Within r2SCAN with HSE06 band edges, Se-site I in ordered ZnSe0.25S0.75 (space group P-43m) (atomically ordered alloy, growth limit most favourable to defect formation, iodine and selenium chemical potentials of -1.06 and -1.7 eV, respectively, measured from the elements) (remark: not checked against measurements) is found to have a formation energy in the +1 charge state with the Fermi level at the valence band maximum of -1.06 eV, a formation energy in the -1 charge state with the Fermi level at the valence band maximum of 5.18 eV and a ΔH_f (E_F = E_VBM + E_g/2) of 0.45 eV.
An ordered monolayer of C6H6O (R-OH → RO* + H*, R = phenyl, H* on a surface anion) on bare rutile GeO2(110) (4.2 molecules per nm², 3 per cell) was studied in rev-vdW-DF2 (remark: this kind of calculation missed its lab check; sensitive to the slab's thickness; such tilts were far too large; protons moved, so the layer isn't quite the equation's product), where its mean chain tilt from the substrate normal equals 25 deg.
a single Pd adatom at an A step (with a square microfacet) of Au(111) was studied in RPBE (remark: the same calculation in r2SCAN+rVV10 missed its lab check on barriers), where its upper-terrace diffusion barrier (hopping) equals 0.136 eV, its energy barrier for hops parallel to the step, at its lower edge equals 0.519 eV, its barrier for adatom descent by rolling over the step edge, from the upper-edge site equals 0.447 eV, its Ehrlich–Schwoebel barrier for hopping (step-descent saddle energy minus terrace saddle energy) equals 0.250 eV, its E_ex for descent of the step (from the upper edge) equals 0.139 eV and its ES barrier for descent by exchange, E_saddle(step) − E_saddle(terrace) equals -0.058 eV.
The reaction Cl* + H* → HCl(g) (recombinative desorption) at facing atoms of two dimer rows (Ge-Cl and Ge-H) on 2×1-reconstructed Ge(001), otherwise H-terminated (2.56 nm² supercell) was studied in RPBE//r2SCAN+rVV10 (remark: r2SCAN+rVV10 missed its lab check on barriers; a spin crossing wasn't calculated; a state with two lone dangling bonds may have a lower, spin-polarized form; no saddle was found), where its activation energy E_a equals 1.89 eV.
[Hf(OH)4(H2O)2](aq) + C4H6O5 ⇌ [Hf(C4H3O5)(OH)(H2O)3](aq) + 2 H2O (ligand, in any protonation state: L-malate) was studied in DLPNO-CCSD(T)/CBS//B3LYP-D4 plus ωB97M-V/SMD solvation with no outer waters (remark: not checked against measurements, and ωB97M-V/SMD's mean absolute error on binding constants is 9.3 log units), where its decimal logarithm of the equilibrium constant K at 25 °C equals 9.9.
one additional Cl atom incorporated in an amorphous TiN matrix (in one cell, at the highest saddle of the easiest endless path, with nearby atoms Ti 2.34, Ti 2.39, Ti 2.44, N 2.55, N 2.60, Ti 2.62, N 2.68, Ti 2.97 Å away, without zero-point energy) was studied in DFT-r2SCAN (remark: not checked against measurements; the glass itself settled at a site, which makes this unsure; a most stable site has a host atom moved to another place, and a lower one may have been missed; one hop may have a higher saddle; an unconverged hop may be higher; for H in metallic glasses such barriers are mostly above the measured ones; a learned potential made the glass), where its activation energy for diffusion equals 3.56 eV.
A C atom (bonded to 2 H, N and C) of intact adsorbed HNEtMe on Ir(111)-(2×2) with 0.25 ML of O in fcc sites (coverage 0.98 × 10¹⁴ cm⁻²) was studied in PBEsol ΔSCF on r2SCAN+rVV10 geometries (remark: not checked against measurements), where its core-level C 1s binding-energy shift (relative to C bonded to 2 H, N and C in gaseous HNEtMe, after adding the adsorbate-free surface's work function) equals -0.42 eV.
antipolar orthorhombic (Pbca) ZrO2 co-doped with 3.12 cat.% Si and 3.12 cat.% Sn (no applied stress, one SQS realization with cell contents Zr30SiSnO64) was studied in DFT-r2SCAN (remark: not checked against measurements), where its shortest lattice parameter of the pseudocubic cell equals 5.034 angstrom, its b_pc (a_pc ≤ b_pc ≤ c_pc) equals 5.096 angstrom and its longest edge of the pseudocubic cell equals 5.248 angstrom.
Within r2SCAN+rVV10, a free-standing (100) slab of antipolar orthorhombic (Pbca) Hf0.5Zr0.5O2 with 6 cation layers (indices based on a 10.0 × 5.2 × 5.1 Å unit cell, layered Hf/Zr ordering, 4 adsorbed H2O per face, 27 Å² surface cell) (remark: not checked against measurements; the bare film is only metastable; some molecules are loosely bound and turn easily; sensitive to the arrangement of H) is found to have an IE shift vs. bare film (from bulk E_v, avg. of both faces) of 0.10 eV.
Within DFT-PBEsol, the band of the bend of OH bonded to two Hf (mixed with the symmetric Hf-O stretch of OH bonded to two Hf; the 7th highest in wavenumber of 7 such; one mode per cell) at the reacting site after the step O-HfCl3* + H2O → O-HfCl2(OH)* + HCl (earlier: HfCl4 binds at O-H and loses Cl as HCl) on amorphous HfO2 with 6.7 OH per nm² (1.2 nm² cell) (remark: not checked against measurements; one small patch, and a learned potential made the glass; the product may have lower forms; rough, from few k-points) is found to have an I_IR per cell (in-plane, x + y) of 160 km/mol.
the reaction Co(CH2CHCH2)(CO)3* → Co(CH2CHCH)(CO)3* + H* on Si-terminated CoSi2(111) precovered with 2.7 N(CH3)2 per nm² (supercell area of 1.49 nm²) was studied in r2SCAN+rVV10//rev-vdW-DF2 (remark: the same calculation in rev-vdW-DF2 missed its lab check on clean surfaces' barriers; it binds differently on the clean surface), where its ΔE_TS relative to the clean surface (gas-phase reference for both) equals 0.35 eV.
Within PBEsol on HSE06 geometries, the N–vacancy complex (N_O–V_In) in cubic indium sesquioxide (defect charge 0, spin quantum number 1, In lattice site coordinated to 6 O, ⟨d⟩ = 2.19 Å, point symmetry approx. C1) (remark: such values missed their lab check; not corrected for spin contamination) is found to have a spin-spin contribution to the zero-field splitting D of 26767 MHz and a magnitude of the zero-field splitting parameter E (spin-spin contribution only) of 299 MHz.
In on Si's site next to interstitial O in diamond cubic Si (space group Fd-3m) (net spin 0 μB at charge +1 and 1 μB at charge 0) was studied in DD-r2SCAN (remark: such values missed their lab check), where its emission FWHM at 0 K for electron capture in charge state +1 equals 0.15 eV.
Within DFT-r2SCAN, a Zn atom (bonded to 5 O; to 4 O without the defect; 3.28 Å from the defect) at interstitial H (charge -1; as H on metal; nearest metals Ga at 1.5 Å, Ga at 2.4 Å, Ga at 2.6 Å, Ga at 3.0 Å and Ga at 3.1 Å) in non-crystalline Ga-Zn oxide of metal composition Ga:Zn = 5:1 (remark: such values missed their lab check; a learned potential made the glass; usually not the lowest form at this charge) is found to have a C_Q(⁶⁷Zn) of 13.4 MHz and a quadrupolar asymmetry parameter η_Q of 0.66.
Within DFT-r2SCAN, Mg on In's site next to S on P's site in zinc-blende InP (space group F-43m) (charge 0) (remark: such values missed their lab check, which had only other elements; one k-point can split like atoms by about 0.3 eV) is found to have a mean initial-state P 2p binding energy shift of 3 atoms at 3.2 Å from the defect centre, relative to the pristine crystal of -0.45 eV, a mean initial-state In 3d binding energy shift of 3 atoms at 3.3 Å from the defect centre, relative to the pristine crystal of 0.42 eV, a mean initial-state In 3d binding energy shift of 6 atoms at 4.4 Å from the defect centre, relative to the pristine crystal of -0.08 eV and a mean initial-state P 2p binding energy shift of 2 atoms at 5.2 Å from the defect centre, relative to the pristine crystal of 0.11 eV.
An ordered monolayer of the amine C12H27N (R-NH2 → RNH2*, R = dodecyl) on bare Ru(10-10) (4.36 molecules per nm², 1 per cell) was studied in rev-vdW-DF2 (remark: this kind of calculation missed its lab check; such tilts were far too large), where its tilt angle of the tails relative to the surface normal equals 39 deg.
Within transition-state theory on r2SCAN+rVV10, the reaction Sr-O + H2 → Sr-H + H-O of one molecule with one Sr-O bond in non-crystalline SrTiO3 (single typical site, bond length 2.48 Å, first shell of target Sr: 6 O, of leaving O: 1 Ti and 3 Sr, angles to the bond at O: 99°, 110°, 149°) (remark: not checked against measurements; a learned potential made the glass; other bonds change too; may be several orders of magnitude too high; the search is unsure in glasses with a metal; reducing the cations instead may be far more favourable; the attacked bond doesn't fully break; no tunnelling or back reaction) is found to have a base-10 logarithm of the unimolecular rate constant in s⁻¹ for reaction of the pre-reactive complex at 25 °C of -10.5 and a common logarithm of the rate per bond in s⁻¹ at sorption equilibrium with 1 bar of gas at 25 °C of -27.5.
Within LDA + Kubo-Greenwood on PBEsol geometries, amorphous Mo36Si54C10 (melt-quenched, atoms at rest) (remark: the same calculation in r2SCAN missed its lab check on glasses; glasses richer in Si come out far too low; some light atoms bonded to each other; a learned potential made the glass) is found to have an electrical resistivity in the T → 0 limit of 276 μΩ cm.
Within LDA on r2SCAN+rVV10 geometries, Fe in place of Hf at the 180° domain wall on (010) in polar orthorhombic (Pca21) Hf0.5Zr0.5O2 (with the tetragonal pattern reversed and the polar layers in register, which is locally Pbca, cations ordered in planes that alternate along c, charge -1, defect at (0, 0, 0) of the non-polar parent's cell, one defect per 53 Å² of wall, wall moving with oxygen crossing the cation plane) (remark: not checked against measurements) is found to have a DW migration barrier, defect-free, same wall area of 0.766 eV.
Within ωB97M-V/SMD//B3LYP-D4 with 12 explicit outer waters, the uncharged aqueous species [In(C2H4NO2)3] (octahedral, singlet, ligand bound by 3 amine N and 3 carboxyl O; ligand, in any protonation state: glycinate) is found to have an intrinsic atomic orbital charge summed over the explicit outer waters of -0.11 e.
Within r2SCAN+rVV10, the reaction Co* + 2 Cl* + 2 HCOOH(g) → Co(HCOO)2(g) + 2 HCl(g) at the added Co atom (originally bonded to 4 Cl) on CoCl2(10-14) carrying one additional CoCl2 formula unit (1.49 nm² supercell) (remark: this method missed its lab check on which materials etch) is found to have an overall energy of reaction per atom etched of 1.78 eV.
Within LAK on r2SCAN geometries, an O atom (bonded to 4 Zn at 1.90 to 2.04 Å) in non-crystalline Ga-Zn oxide of metal composition Ga:Zn = 1:2 (defect-free, melt-quenched sample 4) (remark: such values missed their lab check; a learned potential made the glass) is found to have a ¹⁷O NMR quadrupolar coupling parameter C_Q of 1.69 MHz.
Within harmonic transition-state theory on RPBE//rev-vdW-DF2, the dissociation of adsorbed CH3CH2I into adsorbed CH2CH2I and H on PF3-precovered Rh(111) (3.0 PF3 per nm²) (supercell area of 1.01 nm²) (remark: an adsorbed state may be short-lived; further bonds break past the saddle) is found to have a base-10 logarithm of the per-site reverse rate constant in s⁻¹ at 300 °C and unit coverages of 9.9.
Within harmonic transition-state theory on rev-vdW-DF2, the splitting of surface-bound Si2H6 into 2 surface-bound SiH3 fragments on molybdenum(321) with a pre-existing silicon coverage of 5.4 atoms per nm² (supercell area of 1.11 nm²) (remark: this method missed its lab check on clean surfaces' barriers; an adsorbate has partly split; it may split as it lands; the barrier may be far too high, as the top wasn't joined to the reactant; no saddle, as the path falls straight to the products; further bonds break past the saddle) is found to have a log10 of the forward rate coefficient in s⁻¹ at 200 °C of 3.4, a log10 of the forward rate coefficient in s⁻¹ at 300 °C of 5.0 and a log10 of the forward rate coefficient in s⁻¹ at 400 °C of 6.1.